Computed values

Crystal	Symmetry	Case	Functional	Remark	Magnetic moment per atom [μB per atom]
Ti₂FeIr	No. 123	-	DFT (PBEsol)	-	0.15
Sc₃Mn₂PdGe₃	No. 38	(010) surface plane, t_film = 16.9 Å	DFT (PBEsol)	not the ground state	0.59
RuCrP₂	No. 26	(110) surface plane, t_film = 8.1 Å	DFT (PBEsol)	doubtful	0.18
Gd2O2Te	I4/mmm	(101) surface, 3.7 Å film	EV93	-	2.80
Pt₆Ni₅P	No. 71	-	r2SCAN meta-GGA	-	0.46
Sr₂CaRuO₆	No. 225	-	DFT-LDA	not the ground state	0.00
MnGe	No. 191	(101̄0) surface plane, t_film = 11.6 Å	r2SCAN meta-GGA	-	1.30
Nb2Co3Zn2	R-3m	(11-20) surface, 10.5 Å film	r2SCAN meta-GGA	-	0.19